* Y₂NBi(100) surface [P4/nmm, no. 129], film 11.3 angstroms in thickness: WC (remark: doubtful: it includes the strain energy of another functional's geometry) surface energy per unit area 1.13 J m⁻²
* AsS₂ [P2₁, no. 4], Ni-for-S substitution (site 4 of 8), 1-in-16 replacement: r²SCAN+rVV10 cell parameter a 7.227 Å, b-axis length 9.717 Å, unit-cell edge length c 8.060 Å, avg. dopant–NN distance 2.130 Å, relative variation of the volume per atom -0.540 %
* Hf2CSi [P63/mmc], neutral Hf vacancy, 32-atom cell, from the pure elements: r2SCAN (remark: doubtful: it includes the strain energy of another functional's geometry) E_form 4.88 eV
* Na₂Li₃SbO₅ [Cm, no. 8]: MACE-MPA-0 (machine-learned potential) volume per atom 11.7 Å3/atom